First-principles data

Calculations on the 193Ir Mössbauer spectrum of V6Ru5Ir (P2/m) with r²SCAN yield a quadrupole splitting (Ir) of 1.02 mm/s, a field gradient Vzz (Ir) of 5.75 ×10²¹ V/m² and a field gradient's asymmetry (Ir) of 0.99.

With r²SCAN, we obtain for the 193Ir nuclear gamma resonance (NGR) spectrum of WIrB4 (P-6m2) a quadrupole splitting (Ir) of -2.97 mm/s, a field gradient Vzz (Ir) of -19.3 ×10²¹ V/m² and a field gradient's asymmetry (Ir) of 0.00.

With r²SCAN, we obtain for the 197Au nuclear gamma resonance (NGR) spectrum of Sc2CrAuC (P4/mmm) a quadrupole splitting (Au) of 1.79 mm/s, a field gradient Vzz (Au) of 16.9 ×10²¹ V/m² and a field gradient's asymmetry (Au) of 0.00.

With r²SCAN, we obtain for the 193Ir nuclear gamma resonance (NGR) spectrum of MnNi2Ir (P4/mmm) a quadrupole splitting (Ir) of -0.53 mm/s, a field gradient Vzz (Ir) of -3.46 ×10²¹ V/m² and a field gradient's asymmetry (Ir) of 0.00.

With r²SCAN, we obtain for the 193Ir Mössbauer spectrum of Sr3IrGa3 (C2/m) a quadrupole splitting (Ir) of -2.17 mm/s, a field gradient Vzz (Ir) of -12.8 ×10²¹ V/m² and a field gradient's asymmetry (Ir) of 0.79.

With r²SCAN, we obtain for the 193Ir Mössbauer spectrum of CaIrZnSn (C2/m) a quadrupole splitting (Ir) of 1.26 mm/s, a field gradient Vzz (Ir) of 7.59 ×10²¹ V/m² and a field gradient's asymmetry (Ir) of 0.69.

Calculations on the 193Ir Mössbauer spectrum of K4IrO4 (C2/m) with r²SCAN yield a quadrupole splitting (Ir) of 8.50 mm/s, a field gradient Vzz (Ir) of 55.1 ×10²¹ V/m² and a field gradient's asymmetry (Ir) of 0.01.

With r²SCAN, we obtain for the 193Ir nuclear gamma resonance (NGR) spectrum of Sc3HfIr4 (I4/mmm) a quadrupole splitting (Ir) of -0.98 mm/s, a field gradient Vzz (Ir) of -6.28 ×10²¹ V/m² and a field gradient's asymmetry (Ir) of 0.21.

With r²SCAN, we obtain for the 193Ir nuclear gamma resonance (NGR) spectrum of NiRh3Ir (P-1) a quadrupole splitting (Ir) of 0.46 mm/s, a field gradient Vzz (Ir) of 2.70 ×10²¹ V/m² and a field gradient's asymmetry (Ir) of 0.78.

With r²SCAN, we obtain for the 197Au nuclear gamma resonance (NGR) spectrum of Hf2ZrAuN (P4/mmm) a quadrupole splitting (Au) of 0.38 mm/s, a field gradient Vzz (Au) of 3.62 ×10²¹ V/m² and a field gradient's asymmetry (Au) of 0.00.

Calculations on the 197Au Mössbauer spectrum of CaAuGe2 (Cmcm) with r²SCAN yield a quadrupole splitting (Au) of -1.42 mm/s, a field gradient Vzz (Au) of -13.3 ×10²¹ V/m² and a field gradient's asymmetry (Au) of 0.04.

Calculations on the 197Au nuclear gamma resonance (NGR) spectrum of FrAuUTe3 (Cmcm) with r2SCAN+rVV10 yield a quadrupole splitting (Au) of -0.52 mm/s, a field gradient Vzz (Au) of -4.89 ×10²¹ V/m² and a field gradient's asymmetry (Au) of 0.19.

Calculations on the 197Au nuclear gamma resonance (NGR) spectrum of NiAuZn (I4mm) with r²SCAN yield a quadrupole splitting (Au) of 0.62 mm/s, a field gradient Vzz (Au) of 5.87 ×10²¹ V/m² and a field gradient's asymmetry (Au) of 0.00.

With r²SCAN, we obtain for the 197Au Mössbauer spectrum of Ba4AuIn2 (I4/mmm) a quadrupole splitting (Au) of -0.61 mm/s, a field gradient Vzz (Au) of -5.74 ×10²¹ V/m² and a field gradient's asymmetry (Au) of 0.00.

With r²SCAN, we obtain for the 193Ir nuclear gamma resonance (NGR) spectrum of Sc2IrSi2 (C2/m) a quadrupole splitting (Ir) of 2.10 mm/s, a field gradient Vzz (Ir) of 12.8 ×10²¹ V/m² and a field gradient's asymmetry (Ir) of 0.62.

With r²SCAN, we obtain for the 193Ir nuclear gamma resonance (NGR) spectrum of CuIrSiS4 (Imma) a quadrupole splitting (Ir) of -1.37 mm/s, a field gradient Vzz (Ir) of -8.53 ×10²¹ V/m² and a field gradient's asymmetry (Ir) of 0.52.